According to HSE06 with spin–orbit coupling, holes in the valence band of La$_{3}$YO$_{6}$ in R-3, #148 (remark: The holes are so heavy that they may hop rather than move in bands, which the calculation assumes) has a peak thermoelectric power factor per relaxation time at room temperature of 9.0 ×10¹⁰ W/(m K² s), a peak thermoelectric power factor per relaxation time at 600 K of 8.6 ×10¹⁰ W/(m K² s) and a peak thermoelectric power factor per relaxation time at 900 K of 8.6 ×10¹⁰ W/(m K² s).
At the r²SCAN with spin–orbit coupling level, holes in Pb3ZrTi2O9 in Cm shows a peak thermoelectric power factor per relaxation time at room temperature of 7.2 ×10¹⁰ W/(m K² s), a peak thermoelectric power factor per relaxation time at 600 K of 18 ×10¹⁰ W/(m K² s) and a peak thermoelectric power factor per relaxation time at 900 K of 29 ×10¹⁰ W/(m K² s).
At the r²SCAN with spin–orbit coupling level, holes in the valence band of Y$_{11}$Nb$_{3}$O$_{24}$ in P1, #1 (remark: The holes are so heavy that they may hop rather than move in bands, which the calculation assumes) shows a peak thermoelectric power factor per relaxation time at room temperature of 5.9 ×10¹⁰ W/(m K² s), a peak thermoelectric power factor per relaxation time at 600 K of 6.0 ×10¹⁰ W/(m K² s) and a peak thermoelectric power factor per relaxation time at 900 K of 5.7 ×10¹⁰ W/(m K² s).
At the HSE06 with spin–orbit coupling level, n-type conduction in ZrP$_{2}$Se$_{6}$ in R3, #146 shows a peak thermoelectric power factor per relaxation time at room temperature of 15 ×10¹⁰ W/(m K² s), a peak thermoelectric power factor per relaxation time at 600 K of 23 ×10¹⁰ W/(m K² s) and a peak thermoelectric power factor per relaxation time at 900 K of 25 ×10¹⁰ W/(m K² s).
At the r²SCAN with spin–orbit coupling level, n-type conduction in Sr$_{3}$MgTa$_{2}$O$_{9}$ (strontium magnesium tantalate) in P-3m1, #164 shows a peak thermoelectric power factor per relaxation time at room temperature of 8.4 ×10¹⁰ W/(m K² s), a peak thermoelectric power factor per relaxation time at 600 K of 28 ×10¹⁰ W/(m K² s) and a peak thermoelectric power factor per relaxation time at 900 K of 49 ×10¹⁰ W/(m K² s).
According to r²SCAN with spin–orbit coupling, holes in the valence band of NaZnAs in P4/nmm, #129 (remark: The undoped crystal's own electrons and holes change the coefficient by 10 μV/K or more up to 10¹⁸ per cm³ at 900 K, and the second set's often at heavier doping and lower temperature too. Those values hang on the gap, and on giving electrons and holes the same relaxation time. r2SCAN usually makes a gap too narrow) has a (S²σ/τ)_max at room temperature subject to abs(S) ≥ 100 μV/K of 18 ×10¹⁰ W/(m K² s).
According to r²SCAN with spin–orbit coupling, n-type conduction in Ta$_{2}$NiSe$_{7}$ in C2/m, #12 (remark: The undoped crystal's own electrons and holes change the coefficient by 10 μV/K or more up to 10²⁰ per cm³ at 300 K, up to 10²⁰ at 600 K and up to 10²¹ at 900 K, and the second set's often at heavier doping and lower temperature too. Those values, of which some even have their sign reversed, hang on the overlap, and on giving electrons and holes the same relaxation time. r2SCAN can close a real gap. HSE06 gives these bands no gap) has a peak thermoelectric power factor per relaxation time at room temperature of 2.5 ×10¹⁰ W/(m K² s), a peak thermoelectric power factor per relaxation time at 600 K of 3.2 ×10¹⁰ W/(m K² s) and a peak thermoelectric power factor per relaxation time at 900 K of 2.7 ×10¹⁰ W/(m K² s).
According to HSE06 with spin–orbit coupling, n-type conduction in Ba$_{2}$MgSbAs in Cmc2$_{1}$, #36 has a (S²σ/τ)_max at room temperature subject to abs(S) ≥ 100 μV/K of 3.3 ×10¹⁰ W/(m K² s), a (S²σ/τ)_max at T = 600 K subject to abs(S) ≥ 100 μV/K of 9.9 ×10¹⁰ W/(m K² s) and a (S²σ/τ)_max at T = 900 K subject to abs(S) ≥ 100 μV/K of 27 ×10¹⁰ W/(m K² s).
According to HSE06 with spin–orbit coupling, n-type conduction in Zn$_{3}$BeSe$_{4}$ in P-43m, #215 has a peak thermoelectric power factor per relaxation time at room temperature of 1.6 ×10¹⁰ W/(m K² s), a peak thermoelectric power factor per relaxation time at 600 K of 4.5 ×10¹⁰ W/(m K² s) and a peak thermoelectric power factor per relaxation time at 900 K of 8.0 ×10¹⁰ W/(m K² s).
According to r²SCAN with spin–orbit coupling, n-type conduction in Cu$_{2}$MoO$_{4}$ in Fd-3m, #227 (remark: The undoped crystal's own electrons and holes change the coefficient by 10 μV/K or more up to 10¹⁹ per cm³ at 900 K, and the second set's often at heavier doping and lower temperature too. Those values hang on the gap, and on giving electrons and holes the same relaxation time. r2SCAN usually makes a gap too narrow. HSE06 gives these bands a gap of 1.94 eV) has a peak thermoelectric power factor per relaxation time at room temperature of 32 ×10¹⁰ W/(m K² s), a peak thermoelectric power factor per relaxation time at 600 K of 53 ×10¹⁰ W/(m K² s) and a peak thermoelectric power factor per relaxation time at 900 K of 54 ×10¹⁰ W/(m K² s).
At the HSE06 with spin–orbit coupling level, holes in CuBSeS in Cc shows a peak thermoelectric power factor per relaxation time at room temperature of 5.9 ×10¹⁰ W/(m K² s), a peak thermoelectric power factor per relaxation time at 600 K of 24 ×10¹⁰ W/(m K² s) and a peak thermoelectric power factor per relaxation time at 900 K of 44 ×10¹⁰ W/(m K² s).
At the r²SCAN with spin–orbit coupling level, holes in IrSbS4 in C2/m (remark: The undoped crystal's own electrons and holes change the coefficient by 10 μV/K or more up to 10¹⁸ per cm³ at 900 K, and the second set's often at heavier doping and lower temperature too. Those values hang on the gap, and on giving electrons and holes the same relaxation time. r2SCAN usually makes a gap too narrow. HSE06 gives these bands a gap of 1.78 eV) shows a peak thermoelectric power factor per relaxation time at room temperature of 34 ×10¹⁰ W/(m K² s), a peak thermoelectric power factor per relaxation time at 600 K of 60 ×10¹⁰ W/(m K² s) and a peak thermoelectric power factor per relaxation time at 900 K of 72 ×10¹⁰ W/(m K² s).
At the r²SCAN with spin–orbit coupling level, n-type conduction in SrMg(SO$_{4}$)$_{2}$ in R-3, #148 shows a (S²σ/τ)_max at T = 600 K subject to abs(S) ≥ 100 μV/K of 8.0 ×10¹⁰ W/(m K² s) and a (S²σ/τ)_max at T = 900 K subject to abs(S) ≥ 100 μV/K of 17 ×10¹⁰ W/(m K² s).
At the r²SCAN with spin–orbit coupling level, electrons in SrHfV2O8 in C2/m shows a peak thermoelectric power factor per relaxation time at room temperature of 6.0 ×10¹⁰ W/(m K² s), a peak thermoelectric power factor per relaxation time at 600 K of 13 ×10¹⁰ W/(m K² s) and a peak thermoelectric power factor per relaxation time at 900 K of 17 ×10¹⁰ W/(m K² s).
At the r²SCAN with spin–orbit coupling level, n-type conduction in Ge$_{7}$Si$_{9}$ in Pm, #6 (remark: The undoped crystal's own electrons and holes change the coefficient by 10 μV/K or more up to 10¹⁸ per cm³ at 600 K and up to 10¹⁹ at 900 K, and the second set's often at heavier doping and lower temperature too. Those values hang on the gap, and on giving electrons and holes the same relaxation time. r2SCAN usually makes a gap too narrow. HSE06 gives these bands a gap of 0.95 eV) shows a (S²σ/τ)_max at room temperature subject to abs(S) ≥ 100 μV/K of 10 ×10¹⁰ W/(m K² s) and a (S²σ/τ)_max at T = 600 K subject to abs(S) ≥ 100 μV/K of 37 ×10¹⁰ W/(m K² s).
According to HSE06 with spin–orbit coupling, n-type conduction in SiSe$_{2}$ (silicon diselenide) in I4/mcm, #140 has a peak thermoelectric power factor per relaxation time at room temperature of 15 ×10¹⁰ W/(m K² s), a peak thermoelectric power factor per relaxation time at 600 K of 39 ×10¹⁰ W/(m K² s) and a peak thermoelectric power factor per relaxation time at 900 K of 61 ×10¹⁰ W/(m K² s).
According to r²SCAN with spin–orbit coupling, holes in the valence band of rhombohedral cesium lead fluoride has a peak thermoelectric power factor per relaxation time at room temperature of 3.4 ×10¹⁰ W/(m K² s), a peak thermoelectric power factor per relaxation time at 600 K of 9.6 ×10¹⁰ W/(m K² s) and a peak thermoelectric power factor per relaxation time at 900 K of 22 ×10¹⁰ W/(m K² s).
At the HSE06 with spin–orbit coupling level, holes in LaIr4B4 in P42/n shows a peak thermoelectric power factor per relaxation time at room temperature of 0.34 ×10¹⁰ W/(m K² s), a peak thermoelectric power factor per relaxation time at 600 K of 0.71 ×10¹⁰ W/(m K² s) and a peak thermoelectric power factor per relaxation time at 900 K of 1.9 ×10¹⁰ W/(m K² s).
At the HSE06 with spin–orbit coupling level, holes in ZnAlPSe in R3m shows a peak thermoelectric power factor per relaxation time at room temperature of 12 ×10¹⁰ W/(m K² s), a peak thermoelectric power factor per relaxation time at 600 K of 41 ×10¹⁰ W/(m K² s) and a peak thermoelectric power factor per relaxation time at 900 K of 76 ×10¹⁰ W/(m K² s).
At the HSE06 with spin–orbit coupling level, holes in the valence band of Sr$_{5}$Te$_{4}$S in I4/mmm, #139 shows a (S²σ/τ)_max at T = 600 K subject to abs(S) ≥ 100 μV/K of 8.6 ×10¹⁰ W/(m K² s).
At the r²SCAN with spin–orbit coupling level, n-type conduction in Bi$_{2}$WO$_{6}$ (bismuth tungstate) in C2/m, #12 shows a peak thermoelectric power factor per relaxation time at room temperature of 12 ×10¹⁰ W/(m K² s), a peak thermoelectric power factor per relaxation time at 600 K of 19 ×10¹⁰ W/(m K² s) and a peak thermoelectric power factor per relaxation time at 900 K of 28 ×10¹⁰ W/(m K² s).
According to HSE06 with spin–orbit coupling, n-type conduction in Mg(BF$_{4}$)F in C2/c, #15 has a peak thermoelectric power factor per relaxation time at room temperature of 3.3 ×10¹⁰ W/(m K² s), a peak thermoelectric power factor per relaxation time at 600 K of 9.3 ×10¹⁰ W/(m K² s) and a peak thermoelectric power factor per relaxation time at 900 K of 17 ×10¹⁰ W/(m K² s).
At the r²SCAN with spin–orbit coupling level, holes in the valence band of bixbyite yttrium oxide shows a peak thermoelectric power factor per relaxation time at room temperature of 15 ×10¹⁰ W/(m K² s), a peak thermoelectric power factor per relaxation time at 600 K of 17 ×10¹⁰ W/(m K² s) and a peak thermoelectric power factor per relaxation time at 900 K of 18 ×10¹⁰ W/(m K² s).
At the HSE06 with spin–orbit coupling level, holes in In2Te5(I) in Cc shows a peak thermoelectric power factor per relaxation time at room temperature of 15 ×10¹⁰ W/(m K² s), a peak thermoelectric power factor per relaxation time at 600 K of 28 ×10¹⁰ W/(m K² s) and a peak thermoelectric power factor per relaxation time at 900 K of 35 ×10¹⁰ W/(m K² s).